First-principles data

r2SCAN meta-GGA predicts that an orthorhombic La₄NiSi₃(011) slab (space group Pmm2, No. 25) (terminated by 2 La, with NiSi beneath and, on the other side, terminated by 2 La, with 2 Si beneath) has an averaged surface energy E_surf of 1.14 J m⁻² and a tensile surface stress averaged over both faces and all in-plane directions of 1.1 N/m.
r2SCAN meta-GGA predicts that an orthorhombic Al₂GaIr₂NiTi₃(011) slab (space group Amm2, No. 38) (terminated by a half layer of Ga, with TiNiAl beneath and, on the other side, terminated by a half layer of Ga, with Ir beneath) has an averaged surface energy E_surf of 2.36 J m⁻² and a tensile surface stress averaged over both faces and all in-plane directions of 1.7 N/m.
r2SCAN meta-GGA gives the (10-11) surface of Ba4ZrO6 (space group R-3c) (ending in O over 2 Ba and, on the other side, ending in Ba over O) an averaged surface energy E_surf of 0.81 J m⁻² and a tensile surface stress averaged over both faces and all in-plane directions of 0.6 N/m.
r2SCAN meta-GGA gives a high-temperature O₅V₃(101̄) slab (O-terminated, with V beneath and, on the other side, O-terminated, with O and V beneath) an averaged surface energy E_surf of 1.28 J m⁻² and a tensile surface stress averaged over both faces and all in-plane directions of -0.6 N/m.
r2SCAN+rVV10 predicts that a tetragonal BaPPt₂(116) slab (space group I4₁/amd, No. 141) (BaPtP-terminated, with Pt beneath and, on the other side, Pt-terminated, with BaPtP beneath) has an averaged surface energy E_surf of 1.02 J m⁻² and a tensile surface stress averaged over both faces and all in-plane directions of 1.1 N/m.
r2SCAN meta-GGA predicts that a tetragonal ordered Mg₀.₂₅Zn₀.₇₅Se(110) slab (space group I4̄2m, No. 121) (Zn₂Se₂-terminated, with MgZnSe₂ beneath and, on the other side, MgZnSe₂-terminated, with Zn₂Se₂ beneath) has an averaged surface energy E_surf of 0.45 J m⁻² and a tensile surface stress averaged over both faces and all in-plane directions of 0.3 N/m.
r2SCAN meta-GGA predicts that a tetragonal In₃MgSr(101) slab (space group I4̄m2, No. 119) (Mg-terminated, with In beneath and, on the other side, Sr-terminated, with In beneath) has an averaged surface energy E_surf of 0.75 J m⁻² and a tensile surface stress averaged over both faces and all in-plane directions of 0.8 N/m.
r2SCAN meta-GGA predicts that a tetragonal Ge₄LaMn₄Y(001) slab (space group P4/mmm, No. 123) (Ge-terminated, with 2 Mn beneath and, on the other side, La-terminated, with Ge beneath) has an averaged surface energy E_surf of 1.46 J m⁻² and a tensile surface stress averaged over both faces and all in-plane directions of 0.4 N/m.
r2SCAN meta-GGA predicts that a tetragonal AuCa₄Sn₃(100) slab (space group P4/mmm, No. 123) (terminated by Ca (out of 4 Ca), with 2 Sn (out of AuSn₃) and 4 Ca beneath and, on the other side, terminated by AuSn (out of AuSn₃), with 3 Ca (out of 4 Ca) and AuSn₃ beneath) has an averaged surface energy E_surf of 0.89 J m⁻² and a tensile surface stress averaged over both faces and all in-plane directions of 0.3 N/m.
r2SCAN+rVV10 predicts that a tetragonal Ag₂SiTe₄Zn(112) slab (space group I4̄, No. 82) (Te-terminated, with 2 Te beneath and, on the other side, Te-terminated, with Ag₂ZnSi beneath) has an averaged surface energy E_surf of 0.53 J m⁻² and a tensile surface stress averaged over both faces and all in-plane directions of -0.1 N/m.
r2SCAN meta-GGA gives an orthorhombic Ca₂SrZn₄(011) slab (space group Immm, No. 71) (Zn-terminated, with Sr beneath and, on the other side, Ca-terminated, with Zn beneath) an averaged surface energy E_surf of 0.86 J m⁻² and a tensile surface stress averaged over both faces and all in-plane directions of -0.3 N/m.
r2SCAN meta-GGA gives the (001) surface of La2NiRhGe4 (space group Amm2) (ending in Ge over La) an averaged surface energy E_surf of 1.38 J m⁻² and a tensile surface stress averaged over both faces and all in-plane directions of 0.3 N/m.
r2SCAN meta-GGA gives a cubic PtTa₆V(110) slab (space group Pm3̄, No. 200) (VPt-terminated, with 2 Ta beneath and, on the other side, terminated by 2 Ta, with 2 Ta and 2 Ta beneath) an averaged surface energy E_surf of 2.94 J m⁻² and a tensile surface stress averaged over both faces and all in-plane directions of 2.1 N/m.
r2SCAN meta-GGA gives a monoclinic Mo₉O₂₆(001) slab (space group P2/c, No. 13) (O-terminated, with O and MoO beneath and, on the other side, O-terminated, with MoO and O beneath) an averaged surface energy E_surf of 0.94 J m⁻² and a tensile surface stress averaged over both faces and all in-plane directions of 0.0 N/m.
r2SCAN meta-GGA gives a cubic Al₁₈Mg₃Ta₂(111) slab (space group Fd3̄m, No. 227) (terminated by 3 Al, with 3 Al and Mg beneath and, on the other side, terminated by 6 Al, with 3 Al beneath) an averaged surface energy E_surf of 1.19 J m⁻² and a tensile surface stress averaged over both faces and all in-plane directions of 0.7 N/m.
r2SCAN+rVV10 gives a hexagonal AgBiCa(0001) slab (space group P6₃mc, No. 186) (terminated by a half layer of Ca, with Ag beneath and, on the other side, terminated by a half layer of Ca, with Bi beneath) an averaged surface energy E_surf of 0.95 J m⁻² and a tensile surface stress averaged over both faces and all in-plane directions of 0.0 N/m.